Simulation summary

4H-SiC (space group P6_3mc), C–S defect pair (C_Si–S_C), 4H polytype, charge +1, spin 1/2, on the hexagonal site of C and the quasi-cubic site of Si, about Cs symmetry by r2SCAN on HSE06 geometries -> net spin on all the C atoms 0.70 electrons, net spin on all the S atoms 0.04 electrons, net spin on all the Si atoms 0.25 electrons
cubic diamond (C), Li substitutional (Li_C), charge 0, spin 3/2, about C3v symmetry by hybrid DFT (HSE06) -> net spin on all the C atoms 2.68 electrons, net spin on all the Li atoms 0.32 electrons
monoclinic ZrO2, C–C defect pair (C_O–C_O), charge +1, spin 1/2, on the O site with 3 Zr at a mean 2.09 Å and the O site with 3 Zr at a mean 2.09 Å, about C1 symmetry by DD-PBE0 on HSE06 geometries -> net spin on all the C atoms 0.48 electrons, net spin on all the O atoms 0.18 electrons, net spin on all the Zr atoms 0.35 electrons